Q: What does MACE-MPA-0 (machine-learned potential) give for the Pt-Au compound Pt2Au3 (No. 166) (remark: without LO-TO splitting)?
A: The top optical phonon is 141 cm-1.

Q: What does PET-OMat-S (machine-learned potential) give for the La-Cu-Al compound LaCu2Al3 (No. 191) (remark: without LO-TO splitting)?
A: The top optical phonon is 386 cm-1.